Relaxed structures from a DFT study of interstitial Si at the Si core of the Lomer edge dislocation in SiC (F-43m)

They can include metastable forms and reference structures, such as a clean host or a free molecule. Learned potentials proposed many of the starting structures, and made any amorphous part.

The defect in the dipole's cell (C280Si281, charge -1, net moment 1 μB), relaxed in r2SCAN:
561
Lattice="15.3561 -15.482 -1.5404 15.3562 15.482 1.5401 0 0 12.3218" pbc="T T T"
Si 15.263 -13.83 0
C 13.885 -12.651 0
C 16.895 -12.732 0
Si 15.742 -9.394 0
Si 18.828 -9.45 0.001
Si 12.733 -9.312 0
Si 9.728 -9.2 0
C 20.44 -8.371 0
C 14.272 -8.259 0.001
C 17.314 -8.31 0.001
C 8.189 -8.185 0.001
C 11.268 -8.198 0.001
Si 6.65 -5.148 0.001
Si 9.723 -5.142 0.002
Si 12.73 -5.053 0.003
Si 15.736 -4.988 0
Si 18.828 -4.958 0
Si 21.967 -4.893 0
Si 25.115 -4.889 0
C 8.184 -4.154 0.003
C 5.169 -4.056 0
C 11.188 -4.032 0.006
C 14.169 -3.902 0
C 17.223 -3.865 0
C 20.345 -3.8 0
C 26.737 -3.797 -0.001
C 23.54 -3.702 0
Si 6.979 -1.043 -0.026
Si 9.315 -0.957 0.006
Si 4.053 -0.757 -0.034
Si 12.235 -0.672 -0.008
Si 1.066 -0.605 -0.001
Si 15.277 -0.586 -0.001
Si 18.371 -0.522 0
Si 28.701 -0.525 -0.001
Si 21.554 -0.371 0
Si 25.522 -0.371 0
C 15.022 -14.917 1.541
Si 14.06 -11.563 1.54
Si 17.101 -11.638 1.54
C 18.753 -10.57 1.54
C 15.653 -10.487 1.541
C 12.67 -10.368 1.541
Si 8.188 -7.172 1.541
Si 11.27 -7.175 1.541
Si 14.284 -7.187 1.541
Si 17.327 -7.195 1.541
Si 20.441 -7.215 1.539
Si 23.549 -7.215 1.541
C 6.642 -6.164 1.541
C 9.732 -6.162 1.54
C 12.774 -6.106 1.54
C 15.79 -6.082 1.54
C 18.872 -6.086 1.54
C 21.991 -6.049 1.54
Si 8.179 -3.143 1.54
Si 5.228 -3.014 1.54
Si 11.105 -2.973 1.54
Si 14.048 -2.816 1.54
Si 17.107 -2.761 1.541
Si 20.261 -2.672 1.541
Si 26.813 -2.674 1.54
Si 23.536 -2.543 1.541
C 6.753 -2.031 1.54
C 9.57 -1.985 1.54
C 3.865 -1.799 1.54
C 12.455 -1.748 1.54
C 15.481 -1.673 1.54
C 18.573 -1.618 1.54
C 28.501 -1.621 1.54
C 21.777 -1.486 1.541
C 25.301 -1.486 1.54
Si 7.968 1.05 1.541
Si 5.761 1.208 1.54
Si 10.405 1.497 1.54
Si 2.924 1.567 1.541
Si 13.429 1.607 1.54
Si 16.459 1.663 1.54
Si 19.455 1.758 1.54
Si 27.627 1.756 1.54
Si 22.257 2.085 1.541
Si 24.828 2.085 1.54
C 4.607 2.631 1.541
C 8.798 2.648 1.54
C 11.802 2.684 1.539
C 14.844 2.763 1.54
C 17.849 2.832 1.54
C 20.712 3.052 1.541
C 26.376 3.053 1.54
C 23.544 3.324 1.54
Si 6.639 5.926 1.54
Si 9.798 5.972 1.54
Si 12.932 6.051 1.54
Si 15.999 6.089 1.54
Si 19.003 6.167 1.541
Si 22.007 6.281 1.541
C 8.203 7.101 1.54
C 11.328 7.146 1.54
C 14.435 7.186 1.54
C 17.465 7.223 1.54
C 20.468 7.283 1.541
Si 18.987 10.41 1.54
Si 12.901 10.529 1.539
Si 15.983 10.482 1.539
C 14.5 11.614 1.539
C 17.543 11.559 1.536
Si 15.289 -13.828 3.08
C 13.902 -12.652 3.081
C 16.943 -12.731 3.08
Si 18.826 -9.451 3.079
Si 15.742 -9.394 3.081
Si 12.733 -9.313 3.081
Si 9.728 -9.201 3.081
C 20.439 -8.373 3.076
C 14.273 -8.259 3.081
C 17.313 -8.31 3.081
C 8.189 -8.186 3.081
C 11.268 -8.198 3.08
Si 6.649 -5.148 3.08
Si 9.722 -5.141 3.078
Si 12.729 -5.053 3.077
Si 15.736 -4.988 3.081
Si 18.827 -4.958 3.081
Si 21.967 -4.893 3.081
Si 25.113 -4.89 3.082
C 8.184 -4.154 3.078
C 5.169 -4.055 3.081
C 11.188 -4.032 3.074
C 14.169 -3.902 3.08
C 17.223 -3.865 3.081
C 20.344 -3.8 3.081
C 26.736 -3.797 3.081
C 23.539 -3.702 3.081
Si 6.979 -1.043 3.107
Si 9.314 -0.958 3.075
Si 4.052 -0.757 3.115
Si 12.234 -0.672 3.088
Si 1.066 -0.605 3.082
Si 15.277 -0.586 3.082
Si 18.37 -0.522 3.081
Si 28.701 -0.525 3.081
Si 21.554 -0.371 3.081
Si 25.522 -0.371 3.081
C 10.558 0.393 3.091
C 2.713 0.481 3.084
C 13.621 0.514 3.08
C 16.691 0.573 3.081
C 19.774 0.671 3.081
C 27.304 0.671 3.081
C 22.724 1.068 3.081
C 24.358 1.068 3.081
Si 8.333 3.648 3.091
Si 4.886 3.734 3.075
Si 11.547 3.78 3.083
Si 14.648 3.854 3.079
Si 17.676 3.919 3.08
Si 20.617 4.102 3.081
Si 26.473 4.104 3.08
Si 23.544 4.289 3.081
C 6.624 4.741 3.06
C 9.864 4.843 3.101
C 13.021 4.944 3.085
C 16.093 5.002 3.081
C 19.067 5.114 3.081
C 22.018 5.275 3.081
C 25.072 5.275 3.081
Si 11.307 8.286 3.084
Si 14.409 8.291 3.082
Si 17.445 8.288 3.081
Si 20.462 8.303 3.081
C 9.744 9.44 3.081
C 12.866 9.409 3.082
C 15.94 9.397 3.081
C 18.953 9.367 3.081
Si 17.645 12.631 3.081
Si 14.605 12.711 3.081
C 16.224 13.791 3.08
C 5.667 0.244 3.15
C 15.049 -14.912 4.621
Si 14.066 -11.563 4.621
Si 17.113 -11.636 4.621
C 18.754 -10.57 4.62
C 15.657 -10.489 4.621
C 12.673 -10.369 4.621
Si 8.189 -7.172 4.62
Si 11.27 -7.175 4.619
Si 14.284 -7.187 4.62
Si 17.326 -7.195 4.621
Si 20.44 -7.217 4.62
Si 23.544 -7.217 4.621
C 6.643 -6.165 4.619
C 9.734 -6.161 4.618
C 12.774 -6.105 4.618
C 15.79 -6.083 4.621
C 18.872 -6.087 4.62
C 21.989 -6.049 4.621
Si 8.189 -3.151 4.619
Si 5.227 -3.029 4.631
Si 11.121 -2.991 4.618
Si 14.052 -2.819 4.623
Si 17.108 -2.761 4.622
Si 20.261 -2.672 4.622
Si 26.815 -2.672 4.621
Si 23.536 -2.543 4.621
C 6.746 -2.058 4.639
C 9.601 -2.013 4.611
C 3.869 -1.809 4.647
C 12.463 -1.755 4.623
C 15.482 -1.674 4.622
C 18.573 -1.617 4.622
C 28.505 -1.619 4.622
C 21.777 -1.486 4.621
C 25.303 -1.485 4.621
Si 6.125 1.382 4.609
Si 10.193 1.448 4.62
Si 3.001 1.575 4.617
Si 13.358 1.6 4.619
Si 16.435 1.661 4.62
Si 19.446 1.758 4.621
Si 27.636 1.756 4.62
Si 22.255 2.084 4.621
Si 24.83 2.085 4.621
C 8.259 2.418 4.582
C 4.739 2.642 4.618
C 11.638 2.668 4.62
C 14.788 2.761 4.62
C 17.829 2.832 4.62
C 20.706 3.051 4.621
C 26.381 3.052 4.621
C 23.543 3.323 4.621
Si 6.634 5.921 4.614
Si 9.79 5.968 4.634
Si 12.924 6.05 4.625
Si 15.995 6.089 4.622
Si 19.001 6.167 4.621
Si 22.006 6.28 4.621
C 8.197 7.099 4.62
C 11.322 7.146 4.63
C 14.431 7.185 4.624
C 17.462 7.223 4.622
C 20.466 7.282 4.621
Si 18.987 10.41 4.621
Si 12.9 10.529 4.623
Si 15.983 10.483 4.623
C 14.499 11.614 4.623
C 17.543 11.559 4.625
Si 15.3 -13.825 6.161
C 13.908 -12.652 6.161
C 16.957 -12.731 6.161
Si 18.826 -9.451 6.161
Si 15.743 -9.395 6.161
Si 12.734 -9.313 6.16
Si 9.728 -9.201 6.16
C 20.434 -8.37 6.161
C 14.273 -8.259 6.16
C 17.313 -8.31 6.161
C 8.189 -8.186 6.16
C 11.268 -8.198 6.16
Si 6.652 -5.153 6.161
Si 9.727 -5.147 6.16
Si 12.735 -5.059 6.16
Si 15.738 -4.989 6.162
Si 18.828 -4.959 6.162
Si 21.966 -4.894 6.162
Si 25.113 -4.889 6.161
C 8.189 -4.162 6.158
C 5.169 -4.067 6.167
C 11.196 -4.042 6.158
C 14.172 -3.905 6.162
C 17.224 -3.866 6.162
C 20.344 -3.8 6.162
C 26.738 -3.796 6.161
C 23.539 -3.702 6.161
Si 7.028 -1.04 6.165
Si 9.337 -1.019 6.158
Si 4.144 -0.702 6.165
Si 12.212 -0.671 6.161
Si 1.1 -0.596 6.161
Si 15.265 -0.585 6.161
Si 18.365 -0.521 6.161
Si 28.715 -0.523 6.161
Si 21.553 -0.371 6.161
Si 25.526 -0.371 6.161
C 5.867 0.36 6.169
C 10.493 0.387 6.162
C 2.775 0.501 6.162
C 13.593 0.518 6.16
C 16.677 0.576 6.161
C 19.767 0.672 6.161
C 27.316 0.673 6.161
C 22.724 1.067 6.161
C 24.36 1.069 6.161
Si 8.201 3.567 6.151
Si 4.899 3.752 6.16
Si 11.488 3.769 6.161
Si 14.621 3.852 6.16
Si 17.665 3.919 6.16
Si 20.612 4.101 6.161
Si 26.475 4.103 6.161
Si 23.544 4.289 6.161
C 6.598 4.761 6.155
C 9.793 4.783 6.16
C 12.986 4.928 6.161
C 16.077 4.997 6.16
C 19.06 5.112 6.161
C 22.016 5.274 6.161
C 25.072 5.275 6.161
Si 11.302 8.284 6.166
Si 14.406 8.29 6.164
Si 17.444 8.287 6.162
Si 20.462 8.302 6.161
C 9.741 9.439 6.162
C 12.864 9.409 6.165
C 15.939 9.396 6.164
C 18.952 9.365 6.161
Si 17.648 12.629 6.174
Si 14.61 12.714 6.163
C 16.233 13.794 6.165
C 15.05 -14.912 7.701
Si 14.066 -11.562 7.701
Si 17.113 -11.636 7.702
C 18.754 -10.57 7.703
C 15.657 -10.489 7.701
C 12.673 -10.369 7.701
Si 8.191 -7.174 7.701
Si 11.272 -7.176 7.701
Si 14.286 -7.189 7.701
Si 17.327 -7.196 7.702
Si 20.44 -7.217 7.703
Si 23.544 -7.217 7.701
C 6.645 -6.168 7.701
C 9.736 -6.163 7.701
C 12.777 -6.108 7.701
C 15.792 -6.084 7.701
C 18.873 -6.087 7.702
C 21.99 -6.049 7.702
Si 8.19 -3.162 7.701
Si 5.244 -3.022 7.701
Si 11.125 -3 7.701
Si 14.049 -2.818 7.701
Si 17.106 -2.761 7.702
Si 20.26 -2.672 7.702
Si 26.819 -2.672 7.701
Si 23.537 -2.543 7.701
C 6.763 -2.048 7.701
C 9.602 -2.029 7.701
C 3.91 -1.776 7.702
C 12.455 -1.753 7.701
C 15.477 -1.672 7.701
C 18.57 -1.617 7.701
C 28.514 -1.617 7.701
C 21.776 -1.486 7.702
C 25.306 -1.484 7.701
Si 6.22 1.427 7.701
Si 10.158 1.44 7.701
Si 3.032 1.587 7.702
Si 13.342 1.601 7.701
Si 16.427 1.663 7.701
Si 19.442 1.758 7.701
Si 27.641 1.758 7.701
Si 22.254 2.084 7.702
Si 24.831 2.085 7.701
C 8.195 2.402 7.701
C 4.767 2.646 7.702
C 11.611 2.661 7.7
C 14.775 2.761 7.7
C 17.823 2.832 7.701
C 20.704 3.05 7.702
C 26.383 3.051 7.701
C 23.543 3.323 7.701
Si 6.626 5.927 7.701
Si 9.761 5.939 7.701
Si 12.91 6.042 7.7
Si 15.988 6.086 7.7
Si 18.998 6.166 7.701
Si 22.006 6.28 7.701
C 8.189 7.096 7.701
C 11.304 7.128 7.701
C 14.421 7.178 7.7
C 17.458 7.219 7.7
C 20.465 7.281 7.701
Si 18.987 10.404 7.705
Si 12.902 10.531 7.702
Si 15.984 10.482 7.705
C 14.503 11.616 7.703
C 17.545 11.556 7.71
Si 15.288 -13.828 9.242
C 13.902 -12.651 9.241
C 16.943 -12.731 9.242
Si 18.827 -9.451 9.244
Si 15.743 -9.394 9.242
Si 12.734 -9.312 9.241
Si 9.729 -9.2 9.242
C 20.439 -8.374 9.246
C 14.273 -8.258 9.242
C 17.314 -8.31 9.242
C 8.19 -8.185 9.242
C 11.268 -8.198 9.242
Si 6.652 -5.153 9.241
Si 9.728 -5.147 9.242
Si 12.735 -5.059 9.242
Si 15.738 -4.989 9.241
Si 18.828 -4.958 9.242
Si 21.967 -4.893 9.242
Si 25.115 -4.89 9.24
C 8.19 -4.162 9.244
C 5.169 -4.067 9.236
C 11.197 -4.042 9.244
C 14.172 -3.905 9.24
C 17.224 -3.866 9.241
C 20.345 -3.8 9.242
C 26.738 -3.797 9.24
C 23.54 -3.702 9.241
Si 7.029 -1.04 9.238
Si 9.337 -1.019 9.245
Si 4.145 -0.702 9.238
Si 12.212 -0.672 9.241
Si 1.1 -0.596 9.242
Si 15.265 -0.585 9.241
Si 18.365 -0.521 9.242
Si 28.715 -0.523 9.241
Si 21.553 -0.371 9.242
Si 25.526 -0.371 9.241
C 5.868 0.36 9.234
C 10.493 0.387 9.24
C 2.775 0.501 9.241
C 13.593 0.518 9.24
C 16.677 0.576 9.241
C 19.767 0.672 9.241
C 27.316 0.672 9.241
C 22.724 1.067 9.242
C 24.36 1.069 9.241
Si 4.899 3.752 9.243
Si 11.488 3.768 9.24
Si 14.622 3.852 9.241
Si 17.665 3.919 9.241
Si 20.613 4.102 9.242
Si 26.475 4.104 9.241
Si 23.544 4.289 9.242
C 6.598 4.761 9.248
C 9.793 4.783 9.242
C 12.986 4.928 9.239
C 16.077 4.997 9.24
C 19.06 5.113 9.241
C 22.017 5.275 9.242
C 25.073 5.275 9.241
Si 11.302 8.283 9.236
Si 14.405 8.288 9.239
Si 17.442 8.284 9.241
Si 20.463 8.3 9.241
C 9.741 9.438 9.24
C 12.864 9.408 9.238
C 15.937 9.391 9.24
C 18.951 9.359 9.241
Si 17.67 12.645 9.241
Si 14.619 12.716 9.241
C 16.25 13.802 9.241
Si 8.202 3.567 9.251
C 15.022 -14.917 10.781
Si 14.06 -11.563 10.782
Si 17.101 -11.638 10.783
C 18.753 -10.57 10.783
C 15.653 -10.487 10.781
C 12.67 -10.368 10.781
Si 8.19 -7.172 10.783
Si 11.27 -7.175 10.783
Si 14.284 -7.187 10.783
Si 17.327 -7.195 10.782
Si 20.441 -7.216 10.783
Si 23.549 -7.215 10.781
C 6.643 -6.165 10.783
C 9.734 -6.161 10.784
C 12.774 -6.105 10.784
C 15.79 -6.083 10.782
C 18.873 -6.086 10.782
C 21.992 -6.049 10.782
Si 8.19 -3.152 10.784
Si 5.228 -3.029 10.772
Si 11.122 -2.991 10.784
Si 14.052 -2.819 10.779
Si 17.108 -2.761 10.781
Si 20.261 -2.672 10.782
Si 26.816 -2.673 10.78
Si 23.537 -2.543 10.781
C 6.746 -2.058 10.764
C 9.601 -2.013 10.792
C 3.869 -1.809 10.755
C 12.463 -1.755 10.778
C 15.482 -1.674 10.78
C 18.573 -1.617 10.781
C 28.506 -1.619 10.78
C 21.777 -1.486 10.782
C 25.303 -1.485 10.781
Si 6.125 1.382 10.793
Si 10.192 1.448 10.782
Si 3.001 1.575 10.786
Si 13.358 1.6 10.783
Si 16.435 1.661 10.782
Si 19.446 1.758 10.782
Si 27.636 1.757 10.782
Si 22.255 2.085 10.782
Si 24.83 2.085 10.782
C 8.259 2.418 10.82
C 4.739 2.642 10.785
C 11.638 2.668 10.78
C 14.788 2.761 10.781
C 17.829 2.832 10.781
C 20.706 3.051 10.782
C 26.381 3.052 10.781
C 23.543 3.324 10.782
Si 6.634 5.921 10.789
Si 9.79 5.968 10.768
Si 12.924 6.049 10.776
Si 15.994 6.088 10.78
Si 19.001 6.167 10.782
Si 22.007 6.281 10.782
C 8.197 7.099 10.782
C 11.322 7.145 10.771
C 14.43 7.183 10.778
C 17.462 7.221 10.781
C 20.467 7.282 10.782
Si 18.988 10.404 10.778
Si 12.902 10.529 10.779
Si 15.984 10.481 10.776
C 14.503 11.615 10.779
C 17.545 11.555 10.773
C 5.667 0.245 12.252
C 10.558 0.394 12.311
C 2.713 0.481 12.319
C 13.622 0.514 12.321
C 16.691 0.573 12.321
C 19.774 0.671 12.321
C 27.305 0.671 12.322
C 22.724 1.068 12.322
C 24.358 1.068 12.322
Si 8.333 3.648 12.311
Si 4.887 3.734 12.329
Si 11.546 3.78 12.318
Si 14.647 3.854 12.322
Si 17.677 3.919 12.322
Si 20.617 4.102 12.322
Si 26.473 4.104 12.322
Si 23.545 4.289 12.322
C 6.624 4.741 12.343
C 9.863 4.843 12.3
C 13.021 4.943 12.316
C 16.093 5.001 12.32
C 19.067 5.114 12.322
C 22.019 5.275 12.322
C 25.072 5.276 12.322
Si 11.307 8.285 12.318
Si 14.409 8.29 12.319
Si 17.446 8.287 12.321
Si 20.463 8.302 12.322
C 9.744 9.44 12.321
C 12.867 9.409 12.319
C 15.941 9.396 12.319
C 18.954 9.366 12.322
Si 17.649 12.629 12.309
Si 14.61 12.713 12.319
C 16.233 13.794 12.318
